When magnesium-doped Hf0.5Zr0.5O2 in the polar Pca2_1 phase, Mg on 3.12% of cation sites with compensating V_O on 1.56% of O sites (film orientation (001), 0% biaxial strain, Zr16Hf15MgO63 simulation cell, one quasi-random structure) is calculated with PBEsol (remark: not checked against measurements), the tr(ε^S)/3 (static, relative) is 24.1, the static dielectric constant perpendicular to the film plane at constant strain is 25.4, the ⟨ε∞⟩ is 5.25, the ε11^S (static, a = long axis) is 21.0, the static dielectric tensor component ε22 at constant strain is 26.0 and the polar-axis (c) static dielectric constant, strain-clamped is 25.4.

We ran DD-PBE0 on HSE06 geometries on an oxygen self-interstitial (O_{i}) in quartz (silicon(IV) oxide) [P3_221, No. 154] (charge -1, spin 1/2, about C1 symmetry, nucleus: Si with 5 O at 1.65 to 1.82 Å, 1.82 Å from the atom with the most spin) and found that its net spin within the atom's Voronoi cell is -0.017 electrons.

We ran rev-vdW-DF2 on H2 adsorbed on Ru(0001) with an I precoverage of 5.9 nm⁻² (surface cell area 1.02 nm²) (remark: this method missed its lab check on clean surfaces; it may split as it lands) and found that its coverage-induced change in adsorption energy from the clean surface (positive if weaker) is 0.03 eV.

When Si2H6 adsorbed on the Ir(111) surface with 1.9 preadsorbed acetylacetonate ligands per nm² (1.61 nm² cell, acac: acetylacetonate) is calculated with rev-vdW-DF2 (remark: an adsorbed state may be short-lived; only a state on top of the layer, and a chemisorbed one may have been missed; it may split as it lands), the sum of net atomic Bader charges over the adsorbate is 0.01 e, the work-function difference between the surface with and without the adsorbate is 0.09 eV and the harmonic ν_max of the adsorbate is 2171 cm^-1.

We ran transition-state theory on r²SCAN+rVV10 on bis(cyclopentadienyl)ruthenium adsorbed on Co native oxide surface model: wurtzite CoO(0001), 5.7 OH/nm², all bridging (10 Pa gas pressure, 1.40 nm² cell) (remark: not checked against measurements) and found that its log10 θeq of the intact molecule at 250 °C, neglecting reactions is -5.7.

When a vacuum-separated Hf0.5Zr0.5O2 (100) slab containing 8 cation planes and constructed from the tetragonal structure (space group P42/nmc) (indexed with a = 3.6 Å, b = 3.6 Å, c = 5.2 Å, alternating Hf/Zr layers, coverage of 4 H2O per 37 Å² surface cell on each side) is calculated with one-shot HSE06 on r²SCAN+rVV10 orbitals and geometries (remark: not checked against measurements; some molecules are loosely bound and turn easily; sensitive to the arrangement of H; the k-mesh can miss a band edge), the electron affinity from the bulk CBM, averaged over both surfaces is 2.06 eV.

When an O vacancy near the interface of amorphous Al2O3 on the (001) surface of bixbyite In2O3 (in bixbyite In2O3, 2.4 Å from interface 1) is calculated with TASK (remark: one site in one model; a metastable level in HSE06; the same calculation in HSE06 missed its lab check), the ε(+2/+1) above EV of bixbyite In2O3 is 2.44 eV and the ε(+1/0) above EV of bixbyite In2O3 is 1.70 eV.

When the reaction O-H* + Hf(NO3)4 → O-Hf(NO3)3* + HNO3 on amorphous Al2O3 with 7.2 OH/nm² (1.11 nm² supercell) is calculated with optB88-vdW//r²SCAN+rVV10 (remark: not checked against measurements; one patch of a glass that a learned potential made; other bonds change too; the slab has a lower form), the ΔEr for forming the adsorbed products from the non-interacting reactants is -1.49 eV, the ΔE_rxn (separated reactants → separated products) is -0.80 eV and the energy required to desorb the gaseous product is 0.69 eV.

We ran r2SCAN on interstitial oxygen in amorphous indium gallium zinc oxide (In:Ga:Zn = 3:2:1) (at a site where it rests at charge 0 as a peroxide ion, with O bonded to Ga at 1.94 Å, Ga at 2.00 Å, and O bonded to Zn at 1.97 Å, Zn at 2.35 Å, Fermi level at the conduction band minimum, against ½O2) (remark: a learned potential made the glass; not checked against measurements, and a related check on crystals missed; one site in one model) and found that its defect formation energy, q = 0 is 1.04 eV and its defect formation energy, q = -2 is -0.43 eV.

When a C atom (in C8H8O2Ru; bonded to 2 H and 2 C; one of 2 alike) of the adsorbed product of the step Ru(chd)(CO)3 → Ru(chd)(CO)2* + CO (chd = 1,3-cyclohexadiene) on β-Si3N4 (0001) facet functionalized with NH2 at 6.0/nm² and NH at 6.0/nm² (surface coverage 0.67 nm⁻²) is calculated with HSE06 ΔSCF on r²SCAN+rVV10 geometries (remark: its lab check passed, but had no case like this; the product may have lower forms), the C 1s core-level binding energy (CLBE, from the surface's pre-adsorption vacuum level, aligned to one measured peak) is 288.71 eV.

We ran vdW-DF2 on H2O on Co(0001)-(1×1)-H with H in fcc hollow sites (molecularly adsorbed at 1.19 per nm²) (remark: not checked against measurements) and found that its E_slab+ads − E_slab − E_ads,free is -0.13 eV.

When the (110) APB with an in-plane rigid-body translation in zinc telluride [F-43m, No. 216] (after a lateral shift from the ideal structure) is calculated with r2SCAN (remark: not checked against measurements), the planar fault energy is 367 mJ/m².

We ran PBEsol on a missing aluminum atom (V_{Al}) in B2 ruthenium monoaluminide (remark: not checked against measurements) and found that its elastic dipole P, with Pij = P δij (positive for expansion of the host) is -8.3 eV.

We ran transition-state theory on rev-vdW-DF2//r²SCAN+rVV10 on tetrakis(ethylmethylamido)hafnium adsorbed on a full inhibitor layer of (dimethylamino)trimethylsilane (bound by SiMe3(NMe2) → SiC5H14N* + ½ H2; 2.0 per nm²), less one molecule per cell, on clean (110) surface of tungsten (10 Pa gas pressure, 1.48 nm² cell) (remark: not checked against measurements; with estimated vibrations) and found that its log10 θeq of the intact molecule at 250 °C, neglecting reactions is -3.2.

We ran r²SCAN-D4/SMD//B3LYP-D4 with no outer waters on the aqueous conversion of [RuO3(OH)(H2O)]⁻ (trigonal bipyramidal, triplet) to [RuO2(OH)3]⁻ (trigonal bipyramidal, singlet) (H₂O(l) used to balance the equation) (remark: not checked against measurements) and found that its ΔG°(25 °C) is 13.0 kJ/mol.

We ran HSE06 on interstitial vanadium inside the layer in free-standing monolayer 2H-WS2 (remark: the same atoms are lower as another defect; a hybrid suits the metal reservoir poorly; not checked against measurements) and found that its uncharged-defect formation energy (μ_V from bulk bcc V) is 4.51 eV.

We ran r²SCAN+rVV10 on a freestanding ZrO2 membrane with (100) faces and 6 cation layers, derived from the antipolar orthorhombic Pbca polymorph (indexed with a = 10.1 Å, b = 5.3 Å, c = 5.1 Å, coverage of 1 NH3 per 27 Å² on each surface) (remark: not checked against measurements; sensitive to the arrangement of H) and found that its magnitude of the vacuum potential step across the slab is 0.01 eV and its ionisation energy minus that of the adsorbate-free film (taken from the bulk valence band edge, mean of both sides) is -2.00 eV.

When an O atom (bonded to 4 In; 3.25 Å from the defect) at interstitial H (charge +1; as a hydroxyl; nearest metals In at 2.6 Å, In at 2.6 Å, In at 3.0 Å, In at 3.1 Å and In at 3.2 Å) in non-crystalline In–Ga–Zn oxide with [In]:[Ga]:[Zn] = 10:1:1 is calculated with r2SCAN (remark: such values missed their lab check; a learned potential made the glass; includes a lasting rearrangement of the glass), the electric quadrupole coupling constant C_Q of the O-17 nucleus is 3.46 MHz and the asymmetry ηQ of the quadrupole coupling tensor is 0.60.

We ran HSE06 on V_O defect in amorphous Ga-Zn oxide, Ga/Zn = 1/5 (remark: a learned potential made the glass; not checked against measurements; the RPA puts such levels lower in energy) and found that its site-to-site standard deviation of the +2/0 thermodynamic transition level is 0.33 eV, its std. dev. of ε(+2/0) across sites, each charge state taken after any hop to lower energy is 0.28 eV and its inter-site standard deviation of the ε(+2/0) transition level, same-site charge states is 0.31 eV.

When the reaction cyclo[CH2CH2CHCHCH2CHCHCH]* + O* → cyclo[CCH2CH2CHCHCH2CHCH]* + OH* on Rh(211) is calculated with rev-vdW-DF2 (remark: not checked against measurements), the energy change of the surface reaction, each species adsorbed on its own is -0.40 eV.

When copper substituting for tin (Cu_{Sn}) in rutile tin(IV) oxide [P4_2/mnm, No. 136] (charge-state-specific ground-state geometry) is calculated with DD-r²SCAN (remark: not checked against measurements), the relaxation volume at charge +1, Fermi level at the top of the valence band is -2.4 Å3 and the relaxation volume ΔV_rel of the +1 charge state, Fermi energy at the conduction band edge is 6.3 Å3.

We ran ωB97X-D3(BJ) on gas-phase SiH2Cl2 activation by Ir(acac)(CO) via oxidative addition to form IrH(SiHCl2)(acac)(CO) (acac: acetylacetonate) and found that its entropy of reaction at 298 K and 1 bar is -169.4 J/(mol K) and its zero-point energy correction to the reaction enthalpy is 4.9 kJ/mol.

When [MnCl(H2O)5]⁺(aq) = [MnCl(OH)(H2O)4](aq) + H⁺(aq) is calculated with r²SCAN-D4/SMD//B3LYP-D4 with no outer waters and a literature proton hydration energy (remark: the same calculation in ωB97M-V/SMD missed its lab check; the method's mean absolute error on like measurements is 4.0 log units; a structure keeps a stray imaginary mode), the pKa value at 25 °C is 14.1.

When the recoil ejection of Br from the surface of H-capped Si(111) (one H per first-layer Si) functionalized with 2.6 Br per nm² by displacement of H (outward normal impulse on an outermost bromine atom bound to 1 surface silicon atom, 1.15 nm² simulation cell at 0 K) is calculated with r²SCAN molecular dynamics (remark: not checked against measurements), the estimated outward kinetic energy of the ejected Br atom after a recoil of 4.817 eV is 0.19 eV and the estimated outward kinetic energy of the ejected Br atom after a recoil of 5.448 eV is 0.97 eV.

When an ordered monolayer of the carboxylic acid C11H5F17O2 (R-COOH → RCOO* + H*, R = 1H,1H,2H,2H-perfluorodecyl, H* on a surface anion) on unmodified WO3(001) in the monoclinic phase (molecules packed at 1.84 per nm², 1 to a cell) is calculated with rev-vdW-DF2 (remark: protons moved, so the layer isn't quite the equation's product), the N_gauche in the tails is 0 per cell, the mean number of surface anchoring bonds is 1 per molecule and the bond length between the molecule's anchoring O atom and the substrate W is 2.23 Å.

When the gas-phase dissociative ionization e⁻ + GaMe2(nPr) → GaMe2 + nPr⁺ (rearranged) + 2 e⁻ is calculated with r²SCAN-D4//ωB97X-D3(BJ) (remark: not checked against measurements), the 0 K thermochemical limit for the reaction is 10.04 eV.

We ran r2SCAN on the migration of a lattice W atom into a neighboring V_W site in pentatungsten trisilicide [I4/mcm, No. 140] (W(16k) → equivalent W site, jump distance 2.73 Å, fractional displacement (-0.2, 0.2, 0)) (remark: not checked against measurements) and found that its saddle-point energy relative to the initial state is 3.10 eV.

We ran scalar-relativistic r²SCAN on a two-atom system of uncharged Se and Kr in free space (lowest state found, positive when the dipole vector (− to +) points toward Kr) and found that its dipole moment at a separation of 0.3 Å is 0.89 D, its dipole moment at a separation of 0.35 Å is 0.46 D, its dipole moment at a separation of 0.4 Å is -3.89 D, its dipole moment at a separation of 0.45 Å is 0.84 D, its dipole moment at a separation of 0.5 Å is 0.72 D and its dipole moment at a separation of 0.6 Å is 1.12 D.

We ran HSE06 on nitrogen on the aluminum site (N_{Al}) in wurtzite aluminium nitride (spin state with total moment 0 μB for defect charge 0 and 1 μB for defect charge -1, metastable form of the defect at charge -1) (remark: a lower electronic state was found; other motions may carry the capture; such barriers missed their lab check, and real ones can be far lower) and found that its nonradiative hole capture barrier in the Marcus approximation, charge state -1 before capture is 0.17 eV.

We ran LDA on polar orthorhombic (Pca21) ZrO2 with Sn on 6.25% of the cation sites and uncompensated vacancies on 1.56% of the O sites (stress-free, one quasi-random Zr30Sn2O63 cell, uniform polarization reversal through the tetragonal structure) (remark: the same calculation in r2SCAN+rVV10 missed its lab check; real films switch at far lower fields) and found that its theoretical intrinsic coercivity from the steepest slope of the polarization-reversal path, forward is 8.1 MV/cm and its intrinsic Ec from the steepest slope of the path (backward) is 6.0 MV/cm.

When Pt in place of one Si atom in the top plane of the Ru/Si-terminated CsCl-type RuSi(110) surface is calculated with r²SCAN+rVV10 on rescaled rev-vdW-DF2 geometries (remark: the same calculation in rev-vdW-DF2 missed its lab check on pure metals), the substitution energy E_sub (Pt on the Si site, elemental solid reference states) is 1.59 eV and the energy of segregation from the corresponding site 4.2 Å deep to this site (negative if favorable) is -1.19 eV.

When the gas-phase dissociative ionization e⁻ + RhCp(NH3) → RhCp⁺ + NH3 + 2 e⁻ is calculated with PBE0-D3(BJ)//ωB97X-D3(BJ) (remark: not checked against measurements), the 0 K thermochemical limit for the reaction is 7.59 eV.